First-principles data

low-density a-InGaZnO4 (ρ = 5.24 g/cm³), O atom (bonded to 2 Ga and 1 Zn; 1.83 Å from the defect) at interstitial H (charge +1; as a hydroxyl; nearest metals In at 2.6 Å, Zn at 2.6 Å, Ga at 2.7 Å, In at 2.8 Å and Zn at 2.8 Å) | r²SCAN (remark: such values missed their lab check; a learned potential made the glass) | ¹⁷O quadrupolar coupling constant C_Q: 3.48 MHz | quadrupolar asymmetry parameter ηQ: 0.31